Calculated properties

At the r2SCAN+rVV10//rev-vdW-DF2 level, the reaction Ti(N(CH3)2)2(NH2)(Cp)* + H* → Ti(N(CH3)2)(NH2)(Cp)* + HN(CH3)2* on N/Ti-terminated TiN(100) (remark: this method puts whole depositions too far uphill) shows a surface reaction energy ΔE, each adsorbate in its own cell of -1.01 eV.
According to B3LYP-D4/C-PCM with no outer waters, [Cu(NH3)(H2O)4]²⁺(aq) (square pyramidal, doublet) has a distance from the most positive H to its bonded O atom of 0.972 Å, a zero-point energy of 361.2 kJ/mol and a coordination number of copper of 5.
At the RPBE level, half-Heusler MgAgSb (remark: without dispersion, so weakly bound layers or chains may lie too far apart) shows an a-axis lattice constant of 6.645 Å.
According to LAK on r2SCAN geometries, an O atom (bonded to 1 In and 2 Ga; to 1 In, 1 Ga and 2 Zn without the defect; 2.53 Å from the defect) at interstitial H (charge -1; as a hydroxyl; nearest metals Ga at 2.4 Å, In at 2.4 Å, Zn at 2.4 Å, In at 2.7 Å and Ga at 3.4 Å) in a-InGaZnO4 (cooling rate 3 K/ps) (remark: such values missed their lab check; a learned potential made the glass; metals trap two of the electrons, and in HSE06 such forms are almost never as stable as charge +1; includes a lasting rearrangement of the glass) has an electric quadrupole coupling constant C_Q of the O-17 nucleus of 4.89 MHz.
At the transition-state theory on r2SCAN+rVV10 (no better than guessing on published processes) level, the initial uptake of tricarbonyl(trimethylenemethane)ruthenium after the inhibitor butanethiol (100 Pa; a full layer wherever it stays) on clean (111) surface of platinum in comparison with amorphous SiO2 bearing 4.1 OH per square nanometer (precursor partial pressure 10 Pa) (remark: this method missed its lab check on sticking probabilities; first steps on ideal surfaces, not a film's selectivity; one patch of a glass that a learned potential made; the limits are for a further step that takes 1 s or no time; the reference surface relaxed to a lower form; the slab has a lower form; this approach missed its lab check on selectivity; uptake on Pt(111) may be too low) shows a lower limit of the common logarithm of the Pt(111)-to-SiO2 uptake-rate ratio at 250 °C of -31.1, a lower limit of the common logarithm of the Pt(111)-to-SiO2 uptake-rate ratio at 350 °C of -26.1, an upper limit of log10 of the uptake rate on Pt(111) over that on SiO2 at 250 °C of -29.6 and an upper limit of log10 of the uptake rate on Pt(111) over that on SiO2 at 350 °C of -22.9.
According to HSE06-D3(BJ)//r2SCAN+rVV10, the reaction GeCl4(g) → GeCl3* + Cl* (dissociative adsorption) at two bonded surface atoms (bare Ge and bare Ge) on otherwise hydrogen-terminated Ge(110) surface (1.36 nm² simulation cell) (remark: not checked against measurements) has a pre-reaction adsorption energy, negative when bound of -0.55 eV and an energy change on going from the separated reactants to the product of -2.47 eV.
According to PBEsol on HSE06 geometries, the Ge–Si complex (Ge(Si)–Si(i)) in Si (charge -1, spin 1/2, about Cs symmetry, nucleus: Si with 4 Si at 2.35 to 2.36 Å, 4.33 Å from the atom with the most spin, mean of 2 alike) (remark: probably depends on the cell's size; sensitive to the k-mesh; the isotropic part lacks core polarization) has a Fermi-contact hyperfine coupling a for silicon-29 of -74.3 MHz and a ²⁹Si anisotropic HFCC A_aniso (A∥ = A_iso + 2A_aniso) of -1.43 MHz.
According to HSE06 ΔSCF on r2SCAN+rVV10 geometries, an O atom (bonded to C and P; one of 3 alike) of gaseous trimethoxyphosphine (P(OMe)3) (free molecule) has a binding energy Eb of the oxygen 1s level with respect to the vacuum level on a scale anchored to one measured peak of 538.19 eV and an O 1s binding energy shift relative to O bonded to 2 H in gas-phase H2O of -1.71 eV.
At the ωB97M-V/C-PCM//B3LYP-D4 level, the aqueous cleavage of the Si-H bond of Si(OSiH3)3-H (a cluster model of silicon's native oxide) by HO2⁻ (keeping its O-O bond) (3 further explicit waters, etchant at 1 mol/L, associative path) (remark: this method missed its lab check) shows a ΔG‡(25 °C, largest rise from reactants or any earlier minimum) of 52.5 kJ/mol and a lg(k/s⁻¹) per bond from Eyring theory at 25 °C and c(etchant) = 1 mol/L of 3.6.
At the r2SCAN+rVV10 level, bis(ethylcyclopentadienyl)ruthenium adsorbed on a full inhibitor layer of (dimethylamino)trimethylsilane (bound by SiMe3(NMe2) + H* → SiC3H9* + C2H7N; 2.5 per nm²), less one molecule per cell, on amorphous HfO2 with 6.7 OH per nm² (1.19 nm² cell) (remark: not checked against measurements; one patch of a glass that a learned potential made) shows an adsorption energy for molecular (undissociated) adsorption, negative if favourable of -1.05 eV.
At the transition-state theory on optB88-vdW//r2SCAN+rVV10 level, the reaction Ru(EtCp)(dmpd) → C14H19Ru* + H* (by C-H scission; Ru(EtCp)(dmpd) = (2,4-dimethylpentadienyl)(ethylcyclopentadienyl)ruthenium) at a full inhibitor layer of trimethoxy(propyl)silane (bound by Si(nPr)(OMe)3 → SiC6H15O3* + ½ H2; 1.9 per nm²) on clean Ru(0001) (surface cell area 1.57 nm², p = 10 Pa) (remark: not checked against measurements; a product has no bond to the surface, and might desorb; an unconfirmed saddle; with estimated vibrations) shows a log10 of the rate constant of the reverse reaction in s⁻¹ at 250 °C of 7.9.
According to transition-state theory on rev-vdW-DF2//r2SCAN+rVV10 (no better than guessing on published processes), the initial uptake of MoCl5 after the inhibitor imidazole (100 Pa; a full layer wherever it stays) on bare Mo(110) versus amorphous Si3N4 with 4.3 NH2 and 4.3 NH per nm² (precursor at 10 Pa) (remark: this method missed its lab check on sticking probabilities; first steps on ideal surfaces, not a film's selectivity; one patch of a glass that a learned potential made; the limits are for a further step that takes 1 s or no time; the slab has a lower form; this approach missed its lab check on selectivity; uptake on Mo(110) may be too high; uptake on Si3N4 is rough) has a lower limit of the common logarithm of the Mo(110)-to-Si3N4 uptake-rate ratio at 550 °C of 0.4 and an upper limit of log10 of the uptake rate on Mo(110) over that on Si3N4 at 550 °C of 1.4.
According to r2SCAN-D4//ωB97X-D3(BJ), the electron-induced dipolar dissociation of gaseous GeBrI into Br⁻ and GeI⁺ (remark: not checked against measurements) has a thermodynamic threshold (T = 0 K) of 7.40 eV.
At the LAK on r2SCAN geometries level, an In atom (bonded to 5 O at 2.14 to 2.28 Å) in amorphous In-Ga-Zn oxide (In:Ga:Zn = 2:1:3) (defect-free, quenched sample 1) (remark: such values missed their lab check, which had only other elements; a learned potential made the glass) shows a C_Q (e²qQ/h) of ¹¹⁵In of 219 MHz.
At the PBEsol + Boltzmann transport with electron-phonon scattering level, CaC2-type YC2 (remark: the same calculation in r2SCAN missed its lab check on Hall coefficients for a constant mean free path) shows a normal Hall coefficient at 295 K (low field along a, negative for n-type conduction) of -2.27 ×10⁻¹⁰ m³/C, a low-field ordinary Hall coeff. (295 K, B ∥ c, n-type negative) of -2.01 ×10⁻¹⁰ m³/C, a directional mean of the ordinary Hall coefficient for ωcτ ≪ 1 at 295 K (RH < 0 for electrons) of -2.18 ×10⁻¹⁰ m³/C and a lattice-scattering-limited Hall mobility at 295 K based on averages over directions of 18 cm²/Vs.
According to PBEsol ΔSCF on r2SCAN+rVV10 geometries, an Al atom (bonded to 3 C, and to 2 Ni and Al of the surface) of intact adsorbed AlEt3 on bare NiAl(110) surface (adsorbed at an areal density of 1.08/nm²) (remark: its lab check passed, but had no case like this; its calibration, in a metal, may not carry over) has an Al 2p3/2 binding energy (referenced to the Fermi level, calibrated to one measured line) of 72.31 eV.
At the ωB97M-V//ωB97X-D3(BJ) level, the gas-phase abstraction PtF6 + CH3 → PtF5 + CH3F (remark: spin-contaminated) shows an Eckart tunneling coefficient of the highest-lying transition state at 100 °C of 1, an Eckart tunneling coefficient of the highest-lying transition state at 200 °C of 1, an Eckart tunneling coefficient of the highest-lying transition state at 300 °C of 1 and an Eckart tunneling coefficient of the highest-lying transition state at 400 °C of 1.
At the ωB97X-D3(BJ) level, the gas-phase insertion SiH3CH3 + SiH2 → CH3SiH2SiH3 shows a ΔSr(T = 298 K, P = 1 bar) of -137.3 J/(mol K) and a ΔZPE of reaction of 14.8 kJ/mol.
According to LAK on r2SCAN geometries, SiC (polytype 3C, space group F-43m, dopant In, C-site dopant occupancy 3.12%, concentration 1.5×10²¹ cm⁻³) (non-SOC calculation, ordered array of neutral impurities, host at its undoped r2SCAN lattice constants) (remark: not checked against measurements) has a ΔEV on doping (host-core aligned) of -0.275 eV, a VBM spectral weight of 80 %, an In contribution to the valence band maximum of 1.7 % and a spin splitting at the top of the valence band (E_minority − E_majority) of 0.028 eV.
At the GGA-PBEsol level, t-Hf0.5Zr0.5O2:Er (P42/nmc) with 6.25% Er on the cation sublattice and 1.56% charge-compensating V_O on the O sublattice (Hf15Zr15Er2O63 SQS supercell, one configuration, matched to the polar phase's (111) plane at +2% biaxial strain, own lowest-energy orientation) (remark: not checked against measurements; the tetragonal cell is distorted, and is tetragonal only on average) shows a shortest axis of the pseudocubic unit cell of 5.098 Å, a pseudocubic lattice parameter bpc, with apc ≤ bpc ≤ cpc of 5.118 Å and a long-axis lattice parameter of the pseudocubic cell of 5.213 Å.
At the HSE level, fluorine incorporated in place of oxygen in an amorphous Ga-Zn-O network (Ga-to-Zn ratio of 2 to 1) (in place of an O atom that was bonded to two Ga (1.85, 1.92 Å) and two Zn (2.20, 2.24 Å)) (remark: a learned potential made the glass; not checked against measurements; one site in one model; may include the glass's own relaxation; includes a lasting rearrangement of the glass) shows a (+1/-1) thermodynamic transition level below the conduction band edge of -0.68 eV.
At the r2SCAN-D4/SMD//B3LYP-D4 level, the aqueous cleavage of the Si-O bond of Si(OH)-O at a corner of the cube Si8O12, whose other corners bear H (a cluster model of SiO2) by water (model with 3 extra explicit waters, reacting associatively in pure water) (remark: this method missed its lab check) shows a Gibbs free energy of the reactant complex relative to the separated reactants at 25 °C of 8.6 kJ/mol, a first transition-state free energy referenced to the reactants at infinite separation (silicon–oxygen bond formation, 25 °C) of 58.8 kJ/mol, a ΔGIM relative to the sum of the isolated reactants (adduct intermediate, T = 25 °C) of 55.3 kJ/mol, a ΔG_TS2 (Si-O breaking + 4 H transfers, T = 25 °C, relative to the free reactants) of 86.6 kJ/mol and a ΔG of the product complex vs. separated reactants (25 °C) of 9.7 kJ/mol.
At the transition-state theory on r2SCAN+rVV10 level, the reaction N2H4 → NH2* + NH2* (dissociative adsorption) on clean Mo(110) (1.12 nm² simulation cell) (remark: this method missed its lab check on barriers) shows a log10 of the rate constant in s⁻¹ from the adsorbed state at 100 °C of 9.3, a log10 of the rate constant in s⁻¹ from the adsorbed state at 200 °C of 10.2, a log10 of the rate constant in s⁻¹ from the adsorbed state at 300 °C of 10.8 and a log10 of the rate constant in s⁻¹ from the adsorbed state at 400 °C of 11.2.
At the PBE0-D3(BJ)//ωB97X-D3(BJ) level, AlH2(CO)⁻ formation by electron attachment to gas-phase AlH3(CO) with loss of a neutral hydrogen atom (remark: not checked against measurements) shows a thermodynamic threshold (T = 0 K) of 1.91 eV.